Simulation summary

| Compound | System | Theory | Remark | Isotropic part of the ²⁵Mg hyperfine tensor [MHz] | Anisotropic ²⁵Mg hyperfine coupling constant b (A∥ = a + 2b) [MHz] |
|---|---|---|---|---|---|
| B1 MgO | substitutional Fe on the Mg site (Fe_Mg), charge 0, spin 2, about C2h symmetry, nucleus: Mg with 6 O at 2.09 to 2.10 Å, 4.22 Å from the atom with the most spin, mean of 2 alike | DD-PBE0 on HSE06 geometries | the isotropic part lacks core polarization | -0.39 | -0.09 |